Compound; Symmetry; Theory; Remark; Magnetization M [μB/atom]
TiCoBe2; I4/mmm, tetragonal; DFT-r2SCAN; -; 0.0
Cu2TiO4; I41/a; r²SCAN+U; the magnetic order is undecided; 0.3